First-principles data

According to PBE0-D3(BJ)//ωB97X-D3(BJ), gaseous AlF2I (name: difluoroiodoaluminium) has a vertical IP of 10.57 eV and an adiabatic ionisation energy of 10.17 eV.

According to r2SCAN-D4//ωB97X-D3(BJ), gaseous ZnH(SiMe3) (name: hydrido(trimethylsilyl)zinc) (remark: not checked against measurements) has a vertical IP of 8.34 eV and an adiabatic ionisation energy of 7.78 eV.

According to ωB97M-V//ωB97X-D3(BJ), gaseous SeO2Cl (name: chlorodioxoselenium) (remark: not checked against measurements; spin-contaminated) has a vertical IP of 11.28 eV.

According to r2SCAN-D4//ωB97X-D3(BJ), gaseous RuH2(PF3)2 (name: dihydridobis(trifluorophosphine)ruthenium) (remark: not checked against measurements) has a vertical IP of 8.94 eV, an adiabatic IP (cation undergoes rearrangement) of 8.27 eV, a vertical electron affinity (VEA) of 1.09 eV, an electron affinity (adiabatic) of 2.10 eV and a VDE (anion) of 4.14 eV.

At the ωB97M-V//ωB97X-D3(BJ) level, gaseous SiO (name: silicon monoxide) shows a vertical IP of 11.51 eV and an adiabatic ionisation energy of 11.50 eV.

According to ωB97M-V//ωB97X-D3(BJ), gaseous CrF5 (name: chromium pentafluoride) (remark: not checked against measurements) has a vertical IP of 13.25 eV, a vertical electron affinity (VEA) of 5.26 eV and an electron affinity (adiabatic) of 5.77 eV.

At the ωB97M-V//ωB97X-D3(BJ) level, gaseous GaH(OH) (name: hydrido(hydroxo)gallium) (remark: not checked against measurements) shows a vertical IP of 8.30 eV, an adiabatic ionisation energy of 7.24 eV, a vertical electron affinity (VEA) of 1.01 eV, an electron affinity (adiabatic) of 1.44 eV and a VDE (anion) of 1.90 eV.

At the B2GP-PLYP-D3(BJ)//ωB97X-D3(BJ) level, gaseous Nb(NMe2)5 (name: pentakis(dimethylamido)niobium) (remark: not checked against measurements) shows a vertical IP of 6.91 eV, an adiabatic ionisation energy of 6.07 eV, an electron affinity (adiabatic) of 0.15 eV and a VDE (anion) of 0.53 eV.

At the CCSD(T)//ωB97X-D3(BJ) level, gaseous Pd(allyl) (name: (allyl)palladium) (remark: not checked against measurements) shows a vertical IP of 6.37 eV, an adiabatic ionisation energy of 6.24 eV, an EA (adiabatic, to the rearranged anion) of 1.09 eV and a vertical detachment energy (VDE) of the structurally rearranged anion of 1.37 eV.

According to PBE0-D3(BJ)//ωB97X-D3(BJ), gaseous C5Me5H (name: pentamethylcyclopentadiene) has a vertical IP of 7.12 eV and an adiabatic ionisation energy of 6.87 eV.

At the r2SCAN-D4//ωB97X-D3(BJ) level, gaseous CF3OCHF2 (name: difluoromethyl trifluoromethyl ether) (remark: this method's mean absolute error is over its lab check's limit) shows a vertical IP of 13.00 eV.

At the CCSD(T)//ωB97X-D3(BJ) level, gaseous SiH2(OH)2 (name: dihydroxysilane) (remark: not checked against measurements) shows a vertical IP of 11.90 eV and an adiabatic ionisation energy of 10.73 eV.